Calculated properties

DFT-LDA predicts that NiFe (R-3m, #166) has a ⟨v<sub>F</sub>⟩ of 3.359 10⁵ m/s and a largest on-site spin moment of 2.164 Bohr magnetons. Measurements on Fe0.5Ni0.5 (alloy, Fm-3m) find an ordered moment of 2.54 μB (single crystal, for Fe, 300 K, disordered, neutron scattering).
DFT (PBEsol) gives Li<sub>2</sub>ZnAl (Fm-3m, #225) (remark: doubtful) a ⟨v<sub>F</sub>⟩ of 11.88 10⁵ m/s.